DFT results

Within HISS, H interstitial close to the Ge(001)/GeO₂ interface (0.1 Å into the Ge from interface 2, bonded to 1 O at charge +1, bonded to 1 O at charge -1) (remark: one site in one model; the H stays a proton, with its electrons on the stack's own atoms; the same calculation in HSE06 missed its lab check) is found to have a +1/-1 CTL with respect to the VBM of Ge of 0.72 eV.